DFT results

formula & system & functional & remark & magnitude of the negative IR difference peak per cell, as the intensity of one line of equal height [km/mol] \\
\hline
α-cristobalite SiO2(101) with 4.9 single silanols per nm² & loss peak (mostly the O-H stretch of weakly hydrogen-bonded OH bonded to Si; the lower in wavenumber of 2 such) in the infrared difference spectrum (after less before, reacting groups only, field normal to the surface, 20 cm-1 line width) of the step O-HfI3* + H2O → O-HfI2(OH)* + HI (earlier: HfI4 binds at O-H and loses I as HI), 1.6 nm² cell & r2SCAN+rVV10 & not checked against measurements; the product may have lower forms & 120 \\